Calculations on MoGeO2 (space group R-3m, #166) with r2SCAN meta-GGA yield a cell length a of 2.802 Å, a cell length c of 20.77 Å, a volumetric mass density of 7.078 g cm⁻³, an avg. NN distance rNN of 2.107 Å and a shortest nearest-neighbor distance of 2.103 Å.
Calculations on a B_{C} center in Ti2W4CN5 (space group P3m1, #156) (1 out of 4) with r2SCAN meta-GGA yield a cell length a of 2.885 Å, a cell length c of 16.88 Å, a ⟨d⟩ from the doped site to its 6 NNs of 2.182 Å and an atomic volume change ΔΩ/Ω0 of 0.431 %.
With DFT (PBEsol), we obtain for PdPtCu5 (space group Cm) a cell length a of 4.576 Å, a b-axis lattice constant of 2.642 Å, a cell length c of 14.61 Å, a volumetric mass density of 11.71 g cm⁻³, an avg. NN distance rNN of 2.532 Å and a mean separation ⟨d⟩ between palladium and its 12 closest neighbors of 2.633 Å.
With r2SCAN meta-GGA, we obtain for CdZn2Se2Te (space group Cm, #8) a cell length a of 13.92 Å, a b-axis lattice constant of 4.216 Å and a cell length c of 12.00 Å.
With r2SCAN meta-GGA, we obtain for Sr3ScTa2O9 (space group P-3m1, #164) a cell length a of 5.718 Å and a cell length c of 7.001 Å.
With r2SCAN meta-GGA, we obtain for LiCaSn (space group P-6m2, #187) a cell length a of 4.899 Å, a cell length c of 10.83 Å, a volumetric mass density of 3.667 g cm⁻³, an avg. NN distance rNN of 2.978 Å and a shortest nearest-neighbor distance of 2.828 Å.
Calculations on a Ge_{Te} center in sphalerite zinc telluride (1 out of 16) with r2SCAN meta-GGA yield a cell length a of 6.086 Å, a ⟨d⟩ from the doped site to its 4 NNs of 2.445 Å and an atomic volume change ΔΩ/Ω0 of -1.361 %.
Calculations on TaTi2W4Cr (space group C2/m, #12) with r2SCAN meta-GGA yield a cell length a of 7.768 Å, a b-axis lattice constant of 4.472 Å, a cell length c of 7.649 Å, a volumetric mass density of 14.13 g cm⁻³, an avg. NN distance rNN of 2.645 Å and a mean separation ⟨d⟩ between titanium and its 14 closest neighbors of 2.926 Å.
Calculations on a Zr_{Mo} center in MgMoN2 (space group P6_3/mmc, #194) (1 out of 8) with r2SCAN meta-GGA yield a cell length a of 2.945 Å, a cell length c of 10.50 Å, a ⟨d⟩ from the doped site to its 6 NNs of 2.184 Å and an atomic volume change ΔΩ/Ω0 of 2.290 %.
Calculations on a Hg_{Al} center (site 4 of 6) in GaAl6P6Sb (space group Cm, #8) (1 out of 18) with r2SCAN meta-GGA yield a cell length a of 6.783 Å, a b-axis lattice constant of 3.916 Å, a cell length c of 22.95 Å, a ⟨d⟩ from the doped site to its 4 NNs of 2.642 Å and an atomic volume change ΔΩ/Ω0 of 0.325 %.
Calculations on Pt4Zn3Ga (space group Fmmm, #69) with r2SCAN meta-GGA yield a cell length a of 5.684 Å, a b-axis lattice constant of 5.687 Å, a cell length c of 14.13 Å, a volumetric mass density of 15.21 g cm⁻³, an avg. NN distance rNN of 2.666 Å and a mean separation ⟨d⟩ between zinc and its 12 closest neighbors of 2.735 Å.
Calculations on Ge substituting for Bi in a sheet of SiBiTe3 (1 in 6) with r2SCAN meta-GGA yield a cell length a of 7.269 Å, a thickness d from the bottommost to the topmost atom of 4.027 Å, a ⟨d⟩ from the doped site to its 6 NNs of 2.986 Å and a relative change in area per atom of -1.786 %.
Calculations on Fe6AlGe (space group P-6m2, #187) with r2SCAN meta-GGA yield a cell length a of 5.174 Å and a cell length c of 4.227 Å.
With DFT (PBEsol), we obtain for a Ni_{Co} center (site 2 of 2) in MnFeCo2 (space group I-4m2, #119) (x_Ni = 10%) (remark: doubtful) a cell length a of 3.472 Å, a cell length c of 6.966 Å, a ⟨d⟩ from the doped site to its 12 NNs of 2.470 Å and an atomic volume change ΔΩ/Ω0 of 0.207 %.
Calculations on a slab cut parallel to the (100) plane of Ta8Pd (approximately 10 Å thick) with DFT (PBEsol) yield a cell length a of 3.353 Å, a b-axis lattice constant of 9.633 Å, an avg. NN distance rNN of 2.752 Å and a thickness d from the bottommost to the topmost atom of 7.782 Å.
With r2SCAN meta-GGA, we obtain for AlBiO4 (space group Cmmm, #65) a cell length a of 6.471 Å, a b-axis lattice constant of 6.556 Å, a cell length c of 3.164 Å, a volumetric mass density of 7.421 g cm⁻³, an avg. NN distance rNN of 1.943 Å and a mean separation ⟨d⟩ between aluminum and its 6 closest neighbors of 1.938 Å.